DFT results

compound & space group & case & method & remark & result \\
\hline
LaNi2Si & No. 166 & r2SCAN lattice parameters and atomic positions & HSE06 + Boltzmann transport with a constant mean free path & the same calculation in r2SCAN missed its lab check; so anisotropic that a polycrystal's value can lie far from the mean & ordinary Hall effect (OHE) coefficient in a weak a-axis magnetic field at 295 K (negative for electrons) 1.84 ×10⁻¹⁰ m³/C; low-field ordinary Hall coefficient RH at 295 K for B ∥ c 3.35 ×10⁻¹⁰ m³/C; directionally averaged low-field Hall coefficient R0 at T = 295 K 2.34 ×10⁻¹⁰ m³/C \\
LuNi2 Laves phase & Fd-3m & r2SCAN structure & PBEsol + Boltzmann transport with a constant mean free path & the same calculation in r2SCAN missed its lab check & 295 K ordinary Hall coeff. (low field, − for electrons, + for holes) 1.06 ×10⁻¹⁰ m³/C \\
C15 TaV2 & - & r2SCAN lattice parameters and atomic positions & PBEsol + Boltzmann transport with a constant relaxation time & the same calculation in r2SCAN missed its lab check on Hall coefficients for a constant mean free path & 295 K ordinary Hall coeff. (low field, − for electrons, + for holes) 2.67 ×10⁻¹⁰ m³/C \\
Hf6NiSb2 & No. 189 & r2SCAN lattice parameters and atomic positions & LAK + Boltzmann transport with a constant relaxation time & the same calculation in r2SCAN missed its lab check on Hall coefficients for a constant mean free path; so anisotropic that a polycrystal's value can lie far from the mean & ordinary Hall effect (OHE) coefficient in a weak a-axis magnetic field at 295 K (negative for electrons) -2.23 ×10⁻¹⁰ m³/C; low-field ordinary Hall coefficient RH at 295 K for B ∥ c 35.4 ×10⁻¹⁰ m³/C; directionally averaged low-field Hall coefficient R0 at T = 295 K 10.3 ×10⁻¹⁰ m³/C \\
trigonal platinum dibismuthide & No. 157 & r2SCAN lattice parameters and atomic positions & HSE06 + Boltzmann transport with a constant relaxation time & the same calculation in r2SCAN missed its lab check on Hall coefficients for a constant mean free path; without dispersion, so weakly bound layers or chains may lie too far apart & ordinary Hall effect (OHE) coefficient in a weak a-axis magnetic field at 295 K (negative for electrons) 2.51 ×10⁻¹⁰ m³/C; low-field ordinary Hall coefficient RH at 295 K for B ∥ c 6.49 ×10⁻¹⁰ m³/C; directionally averaged low-field Hall coefficient R0 at T = 295 K 3.83 ×10⁻¹⁰ m³/C \\
fluorite-type NbH2 & Fm-3m & r2SCAN structure & HSE06 + Boltzmann transport with a constant mean free path & the same calculation in r2SCAN missed its lab check & 295 K ordinary Hall coeff. (low field, − for electrons, + for holes) -1.32 ×10⁻¹⁰ m³/C \\
B2 LuRh & - & r2SCAN lattice parameters and atomic positions & LAK + Boltzmann transport with a constant relaxation time & the same calculation in r2SCAN missed its lab check on Hall coefficients for a constant mean free path; the mean Hall coefficient's sign depends on the scattering that is assumed & 295 K ordinary Hall coeff. (low field, − for electrons, + for holes) 3.29 ×10⁻¹⁰ m³/C \\
Cd3In & No. 221 & r2SCAN lattice parameters and atomic positions & HSE06 + Boltzmann transport with a constant mean free path & the same calculation in r2SCAN missed its lab check; the lattice has imaginary phonons at 295 K in one or more functionals & 295 K ordinary Hall coeff. (low field, − for electrons, + for holes) -0.233 ×10⁻¹⁰ m³/C \\
ZrNiBi & No. 216 & r2SCAN lattice parameters and atomic positions & PBEsol + Boltzmann transport with a constant mean free path & the same calculation in r2SCAN missed its lab check & 295 K ordinary Hall coeff. (low field, − for electrons, + for holes) -1.82 ×10⁻¹⁰ m³/C \\
LuRh2 Laves phase & - & r2SCAN lattice parameters and atomic positions & r2SCAN with spin–orbit coupling + Boltzmann transport with a constant relaxation time & the same calculation in r2SCAN missed its lab check on Hall coefficients for a constant mean free path & 295 K ordinary Hall coeff. (low field, − for electrons, + for holes) 0.006 ×10⁻¹⁰ m³/C \\
Hf2SnC MAX phase & P63/mmc & r2SCAN structure & r2SCAN with spin–orbit coupling + Boltzmann transport with a constant relaxation time & the same calculation in r2SCAN missed its lab check on Hall coefficients for a constant mean free path & ordinary Hall effect (OHE) coefficient in a weak a-axis magnetic field at 295 K (negative for electrons) -3.77 ×10⁻¹⁰ m³/C; low-field ordinary Hall coefficient RH at 295 K for B ∥ c -1.09 ×10⁻¹⁰ m³/C; directionally averaged low-field Hall coefficient R0 at T = 295 K -2.88 ×10⁻¹⁰ m³/C \\
Nb2Te3 & No. 12 & r2SCAN-relaxed structure, b < c < a & LAK + Boltzmann transport with a constant mean free path & the same calculation in r2SCAN missed its lab check; without dispersion, so weakly bound layers or chains may lie too far apart; the mean Hall coefficient's sign depends on the scattering that is assumed; so anisotropic that a polycrystal's value can lie far from the mean & directionally averaged low-field Hall coefficient R0 at T = 295 K 2.76 ×10⁻¹⁰ m³/C \\
Ag3Sb & No. 59 & r2SCAN-relaxed structure, a < c < b & LAK + Boltzmann transport with a constant mean free path & the same calculation in r2SCAN missed its lab check; a component's sign depends on the scattering that is assumed & ordinary Hall effect (OHE) coefficient in a weak a-axis magnetic field at 295 K (negative for electrons) -33.3 ×10⁻¹⁰ m³/C; ordinary RH at 295 K (H ∥ b, low-field limit, negative if electron-like) 22.3 ×10⁻¹⁰ m³/C; low-field ordinary Hall coefficient RH at 295 K for B ∥ c 7.47 ×10⁻¹⁰ m³/C; directionally averaged low-field Hall coefficient R0 at T = 295 K -1.18 ×10⁻¹⁰ m³/C \\
Sc4BCl6 & Pbam & r2SCAN structure, axes c < a < b & PBEsol + Boltzmann transport with a constant mean free path & the same calculation in r2SCAN missed its lab check; so anisotropic that a polycrystal's value can lie far from the mean & ordinary Hall effect (OHE) coefficient in a weak a-axis magnetic field at 295 K (negative for electrons) -14.4 ×10⁻¹⁰ m³/C; ordinary RH at 295 K (H ∥ b, low-field limit, negative if electron-like) -14.9 ×10⁻¹⁰ m³/C; low-field ordinary Hall coefficient RH at 295 K for B ∥ c -63.8 ×10⁻¹⁰ m³/C; directionally averaged low-field Hall coefficient R0 at T = 295 K -31.0 ×10⁻¹⁰ m³/C \\
LaZn2Al2 & No. 139 & r2SCAN lattice parameters and atomic positions & r2SCAN with spin–orbit coupling + Boltzmann transport with a constant mean free path & the same calculation in r2SCAN missed its lab check; a component's sign depends on the scattering that is assumed & ordinary Hall effect (OHE) coefficient in a weak a-axis magnetic field at 295 K (negative for electrons) 7.37 ×10⁻¹⁰ m³/C; low-field ordinary Hall coefficient RH at 295 K for B ∥ c 1.53 ×10⁻¹⁰ m³/C; directionally averaged low-field Hall coefficient R0 at T = 295 K 5.43 ×10⁻¹⁰ m³/C \\
Zr2Rh & I4/mcm & r2SCAN structure & LAK + Boltzmann transport with a constant relaxation time & the same calculation in r2SCAN missed its lab check on Hall coefficients for a constant mean free path; the lattice has imaginary phonons at 295 K in one or more functionals & ordinary Hall effect (OHE) coefficient in a weak a-axis magnetic field at 295 K (negative for electrons) 1.78 ×10⁻¹⁰ m³/C; low-field ordinary Hall coefficient RH at 295 K for B ∥ c -1.53 ×10⁻¹⁰ m³/C; directionally averaged low-field Hall coefficient R0 at T = 295 K 0.678 ×10⁻¹⁰ m³/C \\
AuTe2Cl & Cmcm & r2SCAN structure, axes a < c < b & r2SCAN with spin–orbit coupling + Boltzmann transport with a constant mean free path & the same calculation in r2SCAN missed its lab check; without dispersion, so weakly bound layers or chains may lie too far apart; its Fermi surface is small, so slight doping could change this greatly; a component's sign depends on the scattering that is assumed; so anisotropic that a polycrystal's value can lie far from the mean; numerically unsure, as it hardly conducts in one direction & ordinary Hall effect (OHE) coefficient in a weak a-axis magnetic field at 295 K (negative for electrons) -460 ×10⁻¹⁰ m³/C; ordinary RH at 295 K (H ∥ b, low-field limit, negative if electron-like) 24.6 ×10⁻¹⁰ m³/C; low-field ordinary Hall coefficient RH at 295 K for B ∥ c -74.3 ×10⁻¹⁰ m³/C; directionally averaged low-field Hall coefficient R0 at T = 295 K -170 ×10⁻¹⁰ m³/C \\
theta-TaN & P-6m2 & r2SCAN structure & r2SCAN with spin–orbit coupling + Boltzmann transport with a constant relaxation time & the same calculation in r2SCAN missed its lab check on Hall coefficients for a constant mean free path; its Fermi surface is small, so slight doping could change this greatly & ordinary Hall effect (OHE) coefficient in a weak a-axis magnetic field at 295 K (negative for electrons) 1840 ×10⁻¹⁰ m³/C; low-field ordinary Hall coefficient RH at 295 K for B ∥ c 1490 ×10⁻¹⁰ m³/C; directionally averaged low-field Hall coefficient R0 at T = 295 K 1730 ×10⁻¹⁰ m³/C \\
LuZnSn2 & No. 129 & r2SCAN lattice parameters and atomic positions & LAK + Boltzmann transport with a constant mean free path & the same calculation in r2SCAN missed its lab check & ordinary Hall effect (OHE) coefficient in a weak a-axis magnetic field at 295 K (negative for electrons) 3.16 ×10⁻¹⁰ m³/C; low-field ordinary Hall coefficient RH at 295 K for B ∥ c 2.08 ×10⁻¹⁰ m³/C; directionally averaged low-field Hall coefficient R0 at T = 295 K 2.80 ×10⁻¹⁰ m³/C \\
HfCo2Si2 & No. 139 & r2SCAN lattice parameters and atomic positions & r2SCAN + Boltzmann transport with a constant mean free path & this method missed its lab check; a component's sign depends on the scattering that is assumed; the bands' parts of the mean Hall coefficient nearly cancel, so unequal scattering could change even its sign & ordinary Hall effect (OHE) coefficient in a weak a-axis magnetic field at 295 K (negative for electrons) 0.421 ×10⁻¹⁰ m³/C; low-field ordinary Hall coefficient RH at 295 K for B ∥ c -0.143 ×10⁻¹⁰ m³/C; directionally averaged low-field Hall coefficient R0 at T = 295 K 0.233 ×10⁻¹⁰ m³/C \\
L12 NbRh3 & - & r2SCAN lattice parameters and atomic positions & HSE06 + Boltzmann transport with a constant relaxation time & the same calculation in r2SCAN missed its lab check on Hall coefficients for a constant mean free path & 295 K ordinary Hall coeff. (low field, − for electrons, + for holes) 3.12 ×10⁻¹⁰ m³/C \\
CrB-type yttrium monosilicide & - & cell edges c, a, b in order of increasing length & PBEsol + Boltzmann transport with electron-phonon scattering & the same calculation in r2SCAN missed its lab check on Hall coefficients for a constant mean free path; so anisotropic that a polycrystal's value can lie far from the mean & ordinary Hall effect (OHE) coefficient in a weak a-axis magnetic field at 295 K (negative for electrons) 0.981 ×10⁻¹⁰ m³/C; ordinary RH at 295 K (H ∥ b, low-field limit, negative if electron-like) 4.39 ×10⁻¹⁰ m³/C; low-field ordinary Hall coefficient RH at 295 K for B ∥ c 5.38 ×10⁻¹⁰ m³/C; directionally averaged low-field Hall coefficient R0 at T = 295 K 3.58 ×10⁻¹⁰ m³/C; phonon-limited μH at 295 K (from directional averages) 16 cm² V⁻¹ s⁻¹ \\
Li2Pt & P6/mmm & r2SCAN structure & PBEsol + Boltzmann transport with a constant relaxation time & the same calculation in r2SCAN missed its lab check on Hall coefficients for a constant mean free path; the lattice has imaginary phonons at 295 K in one or more functionals; a component's sign depends on the scattering that is assumed; so anisotropic that a polycrystal's value can lie far from the mean & ordinary Hall effect (OHE) coefficient in a weak a-axis magnetic field at 295 K (negative for electrons) -1.22 ×10⁻¹⁰ m³/C; low-field ordinary Hall coefficient RH at 295 K for B ∥ c 0.458 ×10⁻¹⁰ m³/C; directionally averaged low-field Hall coefficient R0 at T = 295 K -0.659 ×10⁻¹⁰ m³/C \\
Pt3Bi2S2 & I213 & r2SCAN structure & HSE06 + Boltzmann transport with a constant mean free path & the same calculation in r2SCAN missed its lab check & 295 K ordinary Hall coeff. (low field, − for electrons, + for holes) 1.29 ×10⁻¹⁰ m³/C \\
Sc3NiSi3 & No. 12 & at the r2SCAN equilibrium geometry, lattice constants ordered b < a < c & LAK + Boltzmann transport with a constant relaxation time & the same calculation in r2SCAN missed its lab check on Hall coefficients for a constant mean free path & directionally averaged low-field Hall coefficient R0 at T = 295 K 3.91 ×10⁻¹⁰ m³/C \\
CaAg2 & No. 74 & relaxed using the r2SCAN functional, a the shortest axis and c the longest & PBEsol + Boltzmann transport with a constant relaxation time & the same calculation in r2SCAN missed its lab check on Hall coefficients for a constant mean free path & ordinary Hall effect (OHE) coefficient in a weak a-axis magnetic field at 295 K (negative for electrons) -4.60 ×10⁻¹⁰ m³/C; ordinary RH at 295 K (H ∥ b, low-field limit, negative if electron-like) -1.97 ×10⁻¹⁰ m³/C; low-field ordinary Hall coefficient RH at 295 K for B ∥ c -1.87 ×10⁻¹⁰ m³/C; directionally averaged low-field Hall coefficient R0 at T = 295 K -2.81 ×10⁻¹⁰ m³/C \\
LuAu3 & No. 59 & r2SCAN-relaxed structure, a < c < b & PBEsol + Boltzmann transport with a constant relaxation time & the same calculation in r2SCAN missed its lab check on Hall coefficients for a constant mean free path; the mean Hall coefficient's sign depends on the scattering that is assumed & ordinary Hall effect (OHE) coefficient in a weak a-axis magnetic field at 295 K (negative for electrons) -2.99 ×10⁻¹⁰ m³/C; ordinary RH at 295 K (H ∥ b, low-field limit, negative if electron-like) -2.73 ×10⁻¹⁰ m³/C; low-field ordinary Hall coefficient RH at 295 K for B ∥ c -0.098 ×10⁻¹⁰ m³/C; directionally averaged low-field Hall coefficient R0 at T = 295 K -1.94 ×10⁻¹⁰ m³/C \\
CaNiGa2 & Cmcm & r2SCAN structure, axes a < c < b & r2SCAN with spin–orbit coupling + Boltzmann transport with a constant mean free path & the same calculation in r2SCAN missed its lab check & ordinary Hall effect (OHE) coefficient in a weak a-axis magnetic field at 295 K (negative for electrons) -0.314 ×10⁻¹⁰ m³/C; ordinary RH at 295 K (H ∥ b, low-field limit, negative if electron-like) 2.71 ×10⁻¹⁰ m³/C; low-field ordinary Hall coefficient RH at 295 K for B ∥ c -1.02 ×10⁻¹⁰ m³/C; directionally averaged low-field Hall coefficient R0 at T = 295 K 0.457 ×10⁻¹⁰ m³/C \\
MoSi2-type Ti2Zn & - & - & RPBE + Boltzmann transport with electron-phonon scattering & the same calculation in r2SCAN missed its lab check on Hall coefficients for a constant mean free path & ordinary Hall effect (OHE) coefficient in a weak a-axis magnetic field at 295 K (negative for electrons) -1.11 ×10⁻¹⁰ m³/C; low-field ordinary Hall coefficient RH at 295 K for B ∥ c -0.394 ×10⁻¹⁰ m³/C; directionally averaged low-field Hall coefficient R0 at T = 295 K -0.870 ×10⁻¹⁰ m³/C; phonon-limited μH at 295 K (from directional averages) 1.6 cm² V⁻¹ s⁻¹ \\
LuIrSn & No. 189 & r2SCAN lattice parameters and atomic positions & r2SCAN with spin–orbit coupling + Boltzmann transport with a constant relaxation time & the same calculation in r2SCAN missed its lab check on Hall coefficients for a constant mean free path; a component's sign depends on the scattering that is assumed; so anisotropic that a polycrystal's value can lie far from the mean & ordinary Hall effect (OHE) coefficient in a weak a-axis magnetic field at 295 K (negative for electrons) 1.31 ×10⁻¹⁰ m³/C; low-field ordinary Hall coefficient RH at 295 K for B ∥ c 16.6 ×10⁻¹⁰ m³/C; directionally averaged low-field Hall coefficient R0 at T = 295 K 6.41 ×10⁻¹⁰ m³/C \\
Ti2GaN MAX phase & - & r2SCAN lattice parameters and atomic positions & r2SCAN with spin–orbit coupling + Boltzmann transport with a constant relaxation time & the same calculation in r2SCAN missed its lab check on Hall coefficients for a constant mean free path & ordinary Hall effect (OHE) coefficient in a weak a-axis magnetic field at 295 K (negative for electrons) -5.49 ×10⁻¹⁰ m³/C; low-field ordinary Hall coefficient RH at 295 K for B ∥ c -3.76 ×10⁻¹⁰ m³/C; directionally averaged low-field Hall coefficient R0 at T = 295 K -4.91 ×10⁻¹⁰ m³/C \\
Heusler Cu2ZrAl & - & - & r2SCAN + Boltzmann transport with electron-phonon scattering & this method missed its lab check on Hall coefficients for a constant mean free path & 295 K ordinary Hall coeff. (low field, − for electrons, + for holes) -2.20 ×10⁻¹⁰ m³/C; Hall mobility limited by electron-phonon scattering at T = 295 K 13 cm² V⁻¹ s⁻¹ \\